1. ordered Ga0.5Al0.5P0.25As0.75 in Fmm2: DFT-LDA calculated widest gap near the Fermi level 1.101 eV, calculated gap between filled and empty levels 1.101 eV
2. 1T-NbS2, point defect C_S, 2.78% C: vdW-DF3-opt2 (remark: doubtful: the cells may differ in a second way, such as a distortion that only some of them made, so their differences needn't come from the stated change) density of states within about 0.4 eV of the Fermi level 0.483 states/eV per atom
3. Rb4Ag2As2SeS7 in P1, middle pair: r2SCAN50 calculated widest gap near the Fermi level 5.141 eV, calculated gap between filled and empty levels 5.141 eV
4. Nb2CrFe3 in R-3m, neutral point defect Va_Cr, 24-atom cell, from the pure elements: GGA-PBEsol (remark: doubtful: the cells may be in different spin or electronic states, so their differences needn't come from the stated change) defect formation energy 2.3 eV
5. NaNiO6I in P312, neutral point defect Va_O, 27-atom cell, from the pure elements: DFT-LDA (remark: doubtful: it includes the strain energy of another functional's geometry) defect formation energy 1.3 eV
6. Mg2CoAl3 in P6_3/mmc, neutral point defect Mg_Co, 36-atom cell, from the pure elements: GGA-PBEsol defect formation energy 1.5 eV
7. GeSiS3 in P2_1/c: rVV10 bulk modulus 24 GPa
8. LaNiO2 in P4/mmm, Sn substituting for Ni, 1 in 8: GGA-PBEsol density of states within about 0.4 eV of the Fermi level 0.223 states/eV per atom, spin polarisation near the Fermi level -16.27 %, net spin moment of the cell 0.242 μB, largest spin moment on one atom 0.738 μB
9. SrZnSb2 in P4/nmm, Ca substituting for Sr, 1 in 8: optB88-vdW (remark: doubtful: it includes the strain energy of another functional's geometry) substitution energy 0.3 eV
10. Y3ScPt4Ag4 in Cm: HSE12+SOC calculated band gap 0.0 eV
11. Ruddlesden–Popper NaLaTiO4 (100) surface, 5.6 Å film: r²SCAN ionization energy 4.6 eV
12. Sr2CoTcO6 (100) surface in I4/m, 8.2 Å film: HSE (remark: not the ground state) largest spin moment on one atom 2.895 μB
13. Mg4YPt2 in P4_2/mnm: GGA-PBEsol density of states within about 0.4 eV of the Fermi level 0.533 states/eV per atom
14. Zr3Se2Te4 in P-3m1: vdW-DF2 density of states within about 0.4 eV of the Fermi level 0.308 states/eV per atom
15. SrPd2Bi in R-3m: r²SCAN (remark: doubtful) density of states within about 0.4 eV of the Fermi level 0.438 states/eV per atom
16. SrMo6S8 in R-3, P substituting for S (3-fold site), 1 in 16: HSE density of states within about 0.4 eV of the Fermi level 0.323 states/eV per atom